First-principles data

| Crystal | Space group | Case | Method | Result |
|---|---|---|---|---|
| (001)-oriented AgAu₆ surface | No. 12 | film thickness 19.1 Å | EAM (force field) | surface energy 1.29 J/m² |
| NiCaPI | No. 160 | freestanding sheet, 3L | DFT (PBE) | magnetic moment 0.12 μB per atom |